Cs$_2$La$_2$ZrSe$_6$ in No. 12
functional: r2SCAN+rVV10
average Cs Bader charge: 0.80 e
average La Bader charge: 1.84 e
average Zr Bader charge: 2.09 e
average Se Bader charge: -1.23 e

K$_2$In$_3$GaBr$_6$ in No. 12
functional: r2SCAN+rVV10 shifted to the HSE06 gap
long-wavelength limit of the optical refractive index n$_∞$: 2.12
high-frequency dielectric constant ε$_∞$: 4.50
refractive index at 589 nm: 2.28
long-wavelength refractive-index anisotropy: 0.019
birefringence at a wavelength of 589 nm: 0.017
photon energy at which the direct absorption coefficient reaches 1 μm⁻¹: 2.65 eV